First-principles data

Formula, Case, Method, Remark, Result
amorphous ternary oxide containing gallium and zinc in a mole ratio of 1 to 2, "O atom (bonded to 1 Ga and 3 Zn; 3.81 Å from the defect) at an O vacancy holding one H (charge +1; as H on metal; the missing O was bonded to 1 Ga and 3 Zn; nearest metals Zn at 1.7 Å, Zn at 2.3 Å, Zn at 2.5 Å, Zn at 2.6 Å and Ga at 3.3 Å)", LAK on r2SCAN geometries, such values missed their lab check; a learned potential made the glass; includes a lasting rearrangement of the glass, ¹⁷O quadrupolar coupling constant C_Q -2.25 MHz
amorphous indium gallium zinc oxide with an atomic ratio of In:Ga:Zn = 2:1:1, "O atom (bonded to 2 In, 1 Ga and 1 Zn at 1.89 to 2.23 Å), defect-free, melt-quenched sample 8", HSE06 on r2SCAN geometries, such values missed their lab check; a learned potential made the glass, ¹⁷O quadrupolar coupling constant C_Q 2.50 MHz
amorphous ternary oxide containing gallium and zinc in a mole ratio of 2 to 1, "O atom (bonded to 2 Ga and 1 Zn; 2.68 Å from the defect) at an O vacancy (charge 0; the missing O was bonded to 3 Ga; nearest metals Ga at 1.6 Å, Ga at 1.7 Å, Zn at 3.4 Å, Zn at 3.4 Å and Ga at 3.5 Å)", HSE06 on r2SCAN geometries, such values missed their lab check; a learned potential made the glass; includes a lasting rearrangement of the glass, ¹⁷O quadrupolar coupling constant C_Q 5.31 MHz
amorphous ternary oxide containing indium and gallium in a mole ratio of 1 to 2, "O atom (bonded to 2 In and 1 Ga; 3.56 Å from the defect) at an O vacancy (charge +2; the missing O was bonded to 2 In and 1 Ga; nearest metals In at 2.1 Å, Ga at 2.2 Å, In at 2.5 Å, In at 2.9 Å and In at 3.1 Å)", LAK on r2SCAN geometries, such values missed their lab check; a learned potential made the glass; includes a lasting rearrangement of the glass, ¹⁷O quadrupolar coupling constant C_Q 5.19 MHz
amorphous indium gallium zinc oxide with an atomic ratio of In:Ga:Zn = 2:1:2, "O atom (bonded to 2 In and 1 Ga; 3.25 Å from the defect) at an O vacancy with one H 3.5 Å away (charge -1; as H on metal; the missing O was bonded to 1 In, 1 Ga and 1 Zn; the metals nearest to the vacant site are Zn at 1.7 Å, In at 1.9 Å, In at 2.4 Å, Zn at 3.3 Å and In at 3.4 Å)", r2SCAN, "such values missed their lab check; a learned potential made the glass; it may ionize in a larger cell; metals trap two of the electrons, and in HSE06 such forms are almost never as stable as charge +1", ¹⁷O quadrupolar coupling constant C_Q 4.82 MHz; quadrupolar asymmetry parameter η_Q 0.83
amorphous In-Ga-Zn oxide (In:Ga:Zn = 3:1:1), "O atom (bonded to 2 In and 2 Ga at 1.90 to 2.62 Å), defect-free, quenched sample 7", r2SCAN, such values missed their lab check; a learned potential made the glass, ¹⁷O quadrupolar coupling constant C_Q 4.79 MHz; quadrupolar asymmetry parameter η_Q 0.44
amorphous ternary oxide containing gallium and zinc in a mole ratio of 5 to 1, "O atom (bonded to 2 Ga and 1 Zn; 3.35 Å from the defect) at an O vacancy (charge +2; the missing O was bonded to 2 Ga and 1 Zn; nearest metals Zn at 2.2 Å, Ga at 2.4 Å, Ga at 2.9 Å, Zn at 3.3 Å and Ga at 3.3 Å)", r2SCAN, such values missed their lab check; a learned potential made the glass; includes a lasting rearrangement of the glass, ¹⁷O quadrupolar coupling constant C_Q 5.50 MHz; quadrupolar asymmetry parameter η_Q 0.27
amorphous indium gallium zinc oxide with an atomic ratio of In:Ga:Zn = 1:2:1, "O atom (bonded to 2 Ga and 1 Zn; 3.90 Å from the defect) at an O vacancy (charge +2; the missing O was bonded to 2 In, 1 Ga and 1 Zn; nearest metals Ga at 2.1 Å, In at 2.3 Å, Zn at 2.6 Å, In at 3.1 Å and Zn at 3.3 Å)", LAK on r2SCAN geometries, such values missed their lab check; a learned potential made the glass, ¹⁷O quadrupolar coupling constant C_Q 5.50 MHz
amorphous In-Ga oxide (In:Ga = 3:1), "O atom (bonded to 3 In and 1 Ga; 2.66 Å from the defect) at an O vacancy holding two H (charge 0; as two H on metals; the missing O was bonded to 4 In; nearest metals In at 2.2 Å, In at 2.2 Å, In at 2.2 Å, In at 2.4 Å and In at 3.7 Å)", LAK on r2SCAN geometries, such values missed their lab check; a learned potential made the glass, ¹⁷O quadrupolar coupling constant C_Q 2.52 MHz
amorphous indium gallium zinc oxide with an atomic ratio of In:Ga:Zn = 3:2:1, "O atom (bonded to 1 In and 2 Ga; 3.00 Å from the defect) at interstitial H (charge -1; as a hydroxyl; nearest metals Ga at 2.5 Å, In at 2.6 Å, Zn at 2.6 Å, Zn at 3.0 Å and In at 3.1 Å)", HSE06 on r2SCAN geometries, "such values missed their lab check; a learned potential made the glass; it may ionize in a larger cell; metals trap two of the electrons, and in HSE06 such forms are almost never as stable as charge +1; includes a lasting rearrangement of the glass; the sign means little, as η is near 1", ¹⁷O quadrupolar coupling constant C_Q 4.21 MHz
amorphous ternary oxide containing gallium and zinc in a mole ratio of 1 to 5, "O atom (bonded to 4 Zn at 1.95 to 2.07 Å), defect-free, melt-quenched sample 6", r2SCAN, such values missed their lab check; a learned potential made the glass, ¹⁷O quadrupolar coupling constant C_Q -1.68 MHz; quadrupolar asymmetry parameter η_Q 0.69
amorphous indium gallium zinc oxide with an atomic ratio of In:Ga:Zn = 1:1:2, "O atom (bonded to 1 In, 1 Ga and 2 Zn; 2.43 Å from the defect) at interstitial H (charge -1; as H on metal; nearest metals Ga at 1.7 Å, In at 1.9 Å, Zn at 2.8 Å, Zn at 2.9 Å and Zn at 3.2 Å)", HSE06 on r2SCAN geometries, such values missed their lab check; a learned potential made the glass; usually not the lowest form at this charge, ¹⁷O quadrupolar coupling constant C_Q 2.62 MHz
amorphous In-Ga-Zn oxide (In:Ga:Zn = 3:1:2), "O atom (bonded to 2 In and 1 Ga; 2.78 Å from the defect) at an O vacancy with one H 2.0 Å away (charge -1; as H on metal; the missing O was bonded to 3 In; the metals nearest to the vacant site are In at 1.7 Å, In at 1.7 Å, In at 2.2 Å, Ga at 3.6 Å and Ga at 3.6 Å)", r2SCAN, "such values missed their lab check; a learned potential made the glass; metals trap two of the electrons, and in HSE06 such forms are almost never as stable as charge +1", ¹⁷O quadrupolar coupling constant C_Q 4.58 MHz; quadrupolar asymmetry parameter η_Q 0.51
amorphous indium gallium zinc oxide with an atomic ratio of In:Ga:Zn = 2:3:1, "O atom (bonded to 3 Ga at 1.90 to 1.94 Å), defect-free, melt-quenched sample 8", HSE06 on r2SCAN geometries, such values missed their lab check; a learned potential made the glass, ¹⁷O quadrupolar coupling constant C_Q 5.05 MHz
amorphous ternary oxide containing indium and gallium in a mole ratio of 2 to 1, "O atom (bonded to 3 In and 1 Ga; 3.03 Å from the defect) at interstitial H (charge -1; as a hydroxyl; nearest metals In at 2.5 Å, Ga at 2.6 Å, In at 2.6 Å, In at 2.7 Å and In at 3.3 Å)", LAK on r2SCAN geometries, "such values missed their lab check; a learned potential made the glass; metals trap two of the electrons, and in HSE06 such forms are almost never as stable as charge +1", ¹⁷O quadrupolar coupling constant C_Q 2.84 MHz
amorphous ternary oxide containing indium and zinc in a mole ratio of 2 to 1, "O atom (bonded to 3 In; to 4 In without the defect; 2.73 Å from the defect) at an O vacancy (charge +2; the missing O was bonded to 3 In and 1 Zn; nearest metals Zn at 2.1 Å, In at 2.4 Å, In at 2.5 Å, In at 3.0 Å and Zn at 3.7 Å)", r2SCAN, such values missed their lab check; a learned potential made the glass; includes a lasting rearrangement of the glass, ¹⁷O quadrupolar coupling constant C_Q 4.46 MHz; quadrupolar asymmetry parameter η_Q 0.33